Calculated properties

rutile TiO$_2$ with 1 Ti replaced by Al and 1 by V in a supercell of 8 formula units, most stable configuration found, fully relaxed cell, P1 symmetry, parent rutile axes a ≤ b, monodomain response at 0 K and fixed strain / PBEsol (remark: the same calculation in r2SCAN+rVV10 missed its lab check; the cell is polar, so this may be a frozen ferroelectric's response; undoped rutile TiO2 comes out much too soft) / mean static permittivity 59.3 / static permittivity along a 52.2 / static permittivity along b 55.8 / static permittivity along c 69.9
polar o-ZrO$_2$ co-doped on the cation sublattice with Y (6.25%) and Nb (6.25%), film orientation (001), +2% biaxial strain, Zr$_{28}$Y$_2$Nb$_2$O$_{64}$ simulation cell, one quasi-random structure / r²SCAN (remark: not checked against measurements) / mean static permittivity (at fixed strain) 30.4 / static permittivity normal to the film (at fixed strain) 33.0 / mean optical permittivity 5.03 / static permittivity along the long axis a (at fixed strain) 22.6 / static permittivity along b (at fixed strain) 35.5 / static permittivity along the polar axis c (at fixed strain) 33.0
polar orthorhombic (Pca21) Hf$_{0.5}$Zr$_{0.5}$O$_2$ with Ga on 6.25% of the cation sites and compensating vacancies on 1.56% of the O sites, film orientation (111), +1% biaxial strain, Hf$_{15}$Zr$_{15}$Ga$_2$O$_{63}$ simulation cell, one quasi-random structure / PBEsol (remark: not checked against measurements) / mean static permittivity (at fixed strain) 25.9 / static permittivity normal to the film (at fixed strain) 26.2 / mean optical permittivity 5.26 / static permittivity along the long axis a (at fixed strain) 21.7 / static permittivity along b (at fixed strain) 27.7 / static permittivity along the polar axis c (at fixed strain) 28.4
Al,Ti-codoped polar orthorhombic (Pca2_1) Hf$_{0.5}$Zr$_{0.5}$O$_2$ with Al on 12.5% and Ti on 6.25% of the cation sites and compensating vacancies on 3.12% of the O sites, zero external stress, random alloy modelled by one Hf$_{13}$Zr$_{13}$Al$_4$Ti$_2$O$_{62}$ SQS / r2SCAN+rVV10 (remark: a more distorted form of the stress-free polar phase is lower) / mean static permittivity (at fixed strain) 23.4 / static permittivity along the long axis a (at fixed strain) 19.6 / static permittivity along b (at fixed strain) 24.7 / static permittivity along the polar axis c (at fixed strain) 25.9
polar orthorhombic (Pca21) Hf0.5Zr0.5O2 with Be on 3.12% of the cation sites and compensating vacancies on 1.56% of the O sites, (001) film at 0% biaxial strain, one quasi-random Zr16Hf15BeO63 cell / LDA (remark: not checked against measurements) / mean static permittivity (at fixed strain) 22.5 / static permittivity normal to the film (at fixed strain) 23.7 / mean optical permittivity 5.23 / static permittivity along the long axis a (at fixed strain) 19.5 / static permittivity along b (at fixed strain) 24.4 / static permittivity along the polar axis c (at fixed strain) 23.7
tetragonal (P42/nmc) HfO2 with Zr on 75% of the cation sites, with the dopants filling adjacent cation planes in turn, normal to the polar phase's b axis, stress-free, Zr24Hf8O64 cell / PBEsol (remark: the same calculation in r2SCAN+rVV10 missed its lab check) / mean static permittivity (at fixed strain) 57.0 / lowest principal static permittivity (at fixed strain) 19.2 / middle principal static permittivity (at fixed strain) 74.4 / highest principal static permittivity (at fixed strain) 77.4
monoclinic HfO$_2$, space group P21/c, doped with scandium (6.25% of cation sites) and containing 1.56% compensating oxygen vacancies, epitaxially strained to the (001) plane of the polar phase at +2% biaxial strain, in its own lowest-energy orientation, single Hf$_{30}$Sc$_2$O$_{63}$ SQS / r2SCAN+rVV10 (remark: not checked against measurements) / mean static permittivity (at fixed strain) 17.0 / static permittivity normal to the film (at fixed strain, with its long axis in the film's plane and its twofold axis in the film's plane) 19.1 / mean optical permittivity 4.53 / lowest principal static permittivity (at fixed strain) 14.5 / middle principal static permittivity (at fixed strain) 17.4 / highest principal static permittivity (at fixed strain) 19.2
monoclinic HfO$_2$, space group P21/c, doped with boron (12.5% of cation sites) and containing 3.12% compensating oxygen vacancies, zero external stress, random alloy modelled by one Hf$_{28}$B$_4$O$_{62}$ SQS / LDA / mean static permittivity (at fixed strain) 15.4 / lowest principal static permittivity (at fixed strain) 13.5 / middle principal static permittivity (at fixed strain) 15.8 / highest principal static permittivity (at fixed strain) 16.9
polar orthorhombic (Pca21) ZrO2 with Y on 6.25% of the cation sites and compensating vacancies on 1.56% of the O sites, (001) film at -1% biaxial strain, one quasi-random Zr30Y2O63 cell / r2SCAN+rVV10 (remark: not checked against measurements) / mean static permittivity (at fixed strain) 24.5 / static permittivity normal to the film (at fixed strain) 27.9 / mean optical permittivity 4.97 / static permittivity along the long axis a (at fixed strain) 20.5 / static permittivity along b (at fixed strain) 25.0 / static permittivity along the polar axis c (at fixed strain) 27.9
perovskite-type SrTiO$_3$ co-doped on the Ti sublattice with 1 Zn and 2 Nb per 4 formula units, lowest-energy configuration found, zero stress, space group P1, pseudocubic axes a ≤ b ≤ c, single-domain response at 0 K and constant strain / PBEsol (remark: the same calculation in r2SCAN+rVV10 missed its lab check; the cell is polar, so this may be a frozen ferroelectric's response; omits the quantum motion that keeps real SrTiO3 non-polar) / mean static permittivity 87.9 / static permittivity along a 145 / static permittivity along b 69.1 / static permittivity along c 49.8
Y,Ce-codoped polar orthorhombic (Pca2_1) Hf$_{0.5}$Zr$_{0.5}$O$_2$ with Y on 6.25% and Ce on 3.12% of the cation sites and compensating vacancies on 1.56% of the O sites, zero external stress, random alloy modelled by one Zr$_{15}$Hf$_{14}$Y$_2$CeO$_{63}$ SQS / r2SCAN+rVV10 / mean static permittivity (at fixed strain) 23.6 / static permittivity along the long axis a (at fixed strain) 20.6 / static permittivity along b (at fixed strain) 24.7 / static permittivity along the polar axis c (at fixed strain) 25.6
anatase polymorph of TiO$_2$ with 1 O-site vacancy and substitution of 1 Ti by Be per 16 formula units, most stable ordering identified (P1), optimized at zero stress, undistorted anatase axes labeled so that a ≤ b, single-domain state at 0 K and fixed strain / LDA (remark: the same calculation in r2SCAN+rVV10 missed its lab check; the cell is polar, so this may be a frozen ferroelectric's response) / mean static permittivity 35.8 / static permittivity along a 41.6 / static permittivity along b 42.5 / static permittivity along c 23.2
ZrO$_2$:Si (6.25 cat%) in the monoclinic P21/c phase, epitaxially strained to the (001) plane of the polar phase at +3% biaxial strain, in its own lowest-energy orientation, single Zr$_{30}$Si$_2$O$_{64}$ SQS / PBEsol (remark: not checked against measurements) / mean static permittivity (at fixed strain) 20.0 / static permittivity normal to the film (at fixed strain, with its long axis in the film's plane and its twofold axis in the film's plane) 21.7 / mean optical permittivity 5.16 / lowest principal static permittivity (at fixed strain) 17.6 / middle principal static permittivity (at fixed strain) 20.8 / highest principal static permittivity (at fixed strain) 21.8
monoclinic HfO$_2$, space group P21/c, doped with yttrium (6.25% of cation sites) and containing 1.56% compensating oxygen vacancies, epitaxially strained to the (111) plane of the polar phase at +3% biaxial strain, in its own lowest-energy orientation, single Hf$_{30}$Y$_2$O$_{63}$ SQS / LDA (remark: not checked against measurements) / mean static permittivity (at fixed strain) 18.5 / static permittivity normal to the film (at fixed strain, with its long axis at about 55° to the film's normal, its twofold axis at about 55° to the film's normal and the normal within its obtuse angle) 18.4 / mean optical permittivity 5.04 / lowest principal static permittivity (at fixed strain) 15.3 / middle principal static permittivity (at fixed strain) 19.2 / highest principal static permittivity (at fixed strain) 20.9
monoclinic (P21/c) ZrO2 with Mg on 3.12% of the cation sites and Nb on 6.25% of the cation sites, stress-free, one quasi-random Zr29Nb2MgO64 cell / LDA / mean static permittivity (at fixed strain) 20.3 / lowest principal static permittivity (at fixed strain) 16.4 / middle principal static permittivity (at fixed strain) 21.2 / highest principal static permittivity (at fixed strain) 23.2
Ti-doped tetragonal ZrO$_2$ (P42/nmc) with 37.5% of the cation sites substituted, zero external stress, random alloy modelled by one Zr$_{20}$Ti$_{12}$O$_{64}$ SQS / r²SCAN (remark: the same calculation in r2SCAN+rVV10 missed its lab check; the tetragonal cell is distorted, and is tetragonal only on average) / mean static permittivity (at fixed strain) 44.9 / lowest principal static permittivity (at fixed strain) 21.5 / middle principal static permittivity (at fixed strain) 49.1 / highest principal static permittivity (at fixed strain) 64.2